First-principles data

Calculations on lithium impurity atoms dissolved in copper (Cu) [Fm-3m] with optB86b-vdW on r2SCAN geometries (remark: the same calculation in r2SCAN missed its lab check on differences between solutes) yield an equilibrium activation enthalpy of vacancy-assisted diffusion, with its most stable site as the zero of energy of 1.81 eV.
With optB86b-vdW on r2SCAN geometries, we obtain for dissolved Cu in Ta [Im-3m] (remark: the same calculation in r2SCAN missed its lab check on differences between solutes) an equilibrium activation enthalpy of vacancy-assisted diffusion, with its most stable site as the zero of energy of 3.79 eV.